## C solute at the Σ5(310)[001] STGB in bcc W, most stable site, one solute atom per 0.79 nm²
DFT-r2SCAN results
nearest W neighbour distance from the C solute: 2.24 angstrom
Bader charge of solute C: -1.60 e
V_Vor(C solute): 10.7 Å^3